Computed values

At the DD-PBE0 on HSE06 geometries level, a Mo substitutional (Mo(Si)) in Si (silicon) (charge state 0, S = 1, approximately Td symmetry) shows a net spin magnetization summed over all Mo sites of 1.70 electrons and a net spin magnetization summed over all Si sites of 0.30 electrons.